Calculated properties

ordered In₁.₅Ga₀.₅O₃ (R3, rhombohedral), Mg dopant on a Ga site (Mg_Ga), 1/4 substitution by DFT-PBE -> cell length a 5.463 Å, c-axis length 14.50 Å, average bond length at the dopant site (6 nearest neighbors) 2.130 Å, change in cell volume per atom 0.673 %
L10 IrV, (1 1 0) facet, 9.6 Å thick layer by DFT-PBEsol -> vacuum work function 4.82 eV
AuO2, (001) film, about 7 Å thick by revPBE -> vacuum work function 6.18 eV
CrB (Cmcm) by DFT (LDA) (remark: doubtful: it includes the strain energy of another functional's geometry) -> ΔEf -0.58 eV per atom; vs experimental value: formation enthalpy -75.4 kJ/mol (orthorhombic)
MnNiAl2 (P4/mmm), (110) surface, 4.0 Å film by DFT-PBEsol (remark: doubtful: it includes the strain energy of another functional's geometry) -> E_surf 2.01 J/m^2
BiI₂LaO₂ (P4mm, tetragonal), atomically thin sheet, 2-layer-thick film by HSE06@PBE (remark: doubtful) -> electron affinity χ 4.97 eV
hexagonal tungsten silicide (P6₂22, hexagonal), (112̄0) facet, 3.1 Å thick layer by optB88-vdW -> calculated bandgap 0.00 eV; vs experimental value: WSi2 (hexagonal, P6222): band gap 0.4 eV (film, from temperature dependence of resistivity, resistivity versus temperature)
BAs, neutral As-on-B antisite in a sheet, 32-atom cell, B-rich by PET-OMat-S (machine-learned potential) -> energy of formation -0.59 eV
As₂CaO₆ (P3̄1m, trigonal), Sn dopant on an As site (Sn_As), 1/6 substitution by DFT (r2SCAN) -> calculated largest gap near EF 4.058 eV, calculated E_LUMO − E_HOMO 0.000 eV
AgAl (P4/mmm, tetragonal) by DFT-PBE -> DOS within ~0.4 eV of EF 0.358 states/eV per atom
AgCuNiSn (F4̄3m, cubic) by DFT-PBE -> cell length a 6.276 Å, density ρ 9.373 g/cm3, ⟨dNN⟩ 2.717 Å, minimum nearest-neighbour distance 2.717 Å
wurtzite mercury(II) telluride (P6₃mc, hexagonal), (101̄0) facet, 4.0 Å thick layer by HSE03 -> electron affinity χ 3.86 eV; vs experimental value: HgTe (F-43m): electron affinity 5.5 eV
Na₄O₈SSe (F222, orthorhombic) by WC -> electron effective mass 0.71 m_e
KNaSbNbO6 (F-43m) by DFT-PBE -> mean electronic dielectric constant ε∞ 4.751, long-wavelength refractive index n∞ averaged over polarisation directions 2.180, birefringence (ne − no) 0.000
ordered WGe₀.₂₅Si₁.₇₅ (Amm2, orthorhombic), neutral Si vacancy (V_Si) (site 5 of 5), supercell size: 24 atoms by DFT (r2SCAN) -> DOS within ~0.4 eV of EF 0.301 states/eV per atom
Sb₂Se₂Te (R3m, rhombohedral), atomically thin sheet, 2-layer-thick film by DFT (LDA) (remark: doubtful) -> electron affinity χ 4.30 eV
1T-platinum ditelluride, (101̄0) facet, 10.5 Å thick layer by r²SCAN+SOC -> DOS within ~0.2 eV of EF 0.304 states/eV per atom
pentalithium aluminate (Pmmn, orthorhombic), (0 1 0) facet, 12.8 Å thick layer by TPSS -> calculated bandgap 3.42 eV
LiNaO₆Ta₂ (Cmmm, orthorhombic) by DFT (LDA) -> K0 164 GPa
Fe₂Ni (Immm, orthorhombic), (0 1 0) facet, 6.8 Å thick layer by DFT (r2SCAN) -> vacuum work function 4.37 eV
MoSeTe (P6₃mc, hexagonal), atomically thin sheet, 2-layer-thick film by PBE+D3(BJ) (remark: doubtful) -> E_vac − E_VBM 5.44 eV
CrN₃NbW (P3m1, trigonal), Sb dopant on a Nb site (Sb_Nb) (site 1 of 2), 25% Sb doping by HSEsol -> total spin magnetic moment of the cell 7.389 μ_B, largest atomic spin magnetic moment 2.362 μ_B
rock-salt ZrN (Fm-3m) by DFT-PBEsol -> cell length a 4.544 Å; vs experimental value: a = 4.61 Å (rock salt)
silicon(IV) oxide (P1, triclinic), As dopant on an O site (As_O) (site 3 of 8), 1/16 substitution by DFT (r2SCAN) (remark: doubtful: it includes the strain energy of another functional's geometry) -> substitution energy 6.50 eV
TaRuNiAl (P4mm), (110) surface, 8.4 Å film by DFT-PBEsol -> E_surf 2.16 J/m^2
D023 zirconium trialuminide, (1 0 0) facet, 6.0 Å thick layer by DFT-PBEsol -> ⟨dNN⟩ 2.821 Å, film thickness (nucleus to nucleus) 4.196 Å, minimum nearest-neighbour distance 2.788 Å
CaB6 (Pm-3m), (110) surface, 14.7 Å film by DFT (LDA) -> calculated bandgap 0.00 eV; vs experimental value: bulk CaB6 (Pm-3m): band gap 1.0 eV (at X point, approximate, ARPES)
ordered Cd₀.₅Zn₀.₅Se (R3m, rhombohedral), (112̄0) facet, 6.2 Å thick layer by AM05 -> electron affinity χ 3.72 eV
Al₂As₅Ga₂In (Cm, monoclinic), (0 1 0) facet, 8.2 Å thick layer by DFT-PBE -> ⟨dNN⟩ 2.485 Å, film thickness (nucleus to nucleus) 6.818 Å, minimum nearest-neighbour distance 2.447 Å
H₂MoTi₂W (Cm, monoclinic), neutral B at an interstitial site (Bᵢ), supercell size: 24 atoms by DFT (r2SCAN) -> DOS within ~0.4 eV of EF 0.496 states/eV per atom
As₂Sb₂SeTe₅ (Pm, monoclinic), atomically thin sheet, 2-layer-thick film by PBE+D3 (remark: doubtful) -> E_vac − E_VBM 4.46 eV
Cs₂Rb (Fmmm, orthorhombic), (0 1 0) facet, 15.1 Å thick layer by PET-OMat-S (machine-learned potential) -> E_surf 0.03 J/m^2